Calculated properties

- reaction Ru(CH2CHCHCH2)(PhEt)* → Ru(PhEt)* + CH2CHCHCH2* on Ru(0001) precovered with 7.5 H per nm², 1.59 nm² cell, PhEt: ethylbenzene: rev-vdW-DF2 (remark: this method missed its lab check on clean surfaces' barriers; a bond is so stretched that an adsorbate may be little more than its pieces; the barrier may be far too high, as the path may not begin at the reactant's lowest pose; DFT didn't follow the whole path) energy barrier for the surface reaction from the adsorbed initial state 1.11 eV
- dissociation of adsorbed SiH3Cl into adsorbed SiH2Cl and H on Ni/Si-terminated NiSi(111) with 7.8 preadsorbed Ni atoms per nm², supercell area of 1.16 nm²: rev-vdW-DF2 (remark: this method missed its lab check on clean surfaces' barriers; an adsorbed state may be short-lived; it may split as it lands; the saddle is mainly another motion than the bond's breaking) energy barrier for the surface reaction from the adsorbed initial state 0.00 eV
- Al–N(CH3)2 bond scission in adsorbed Al(N(CH3)2)2(EtCp) giving Al(N(CH3)2)(EtCp)* + N(CH3)2* on RuAl(100) with Al termination: optB88-vdW//rev-vdW-DF2 (remark: the same calculation in rev-vdW-DF2 missed its lab check; an adsorbate's ring lies on the surface, and has nearly left its metal) energy barrier for the surface reaction from the adsorbed initial state 0.88 eV
- the reaction Zr(MeCp)2(CH3)* → Zr(MeCp)(CH3)* + (MeCp)* on Al-terminated D023-ZrAl3(110): optB88-vdW//rev-vdW-DF2 (remark: the same calculation in rev-vdW-DF2 missed its lab check; the barrier may be far too high, as the path may not begin at the reactant's lowest pose; an earlier saddle may be higher) energy barrier for the surface reaction from the adsorbed initial state 0.96 eV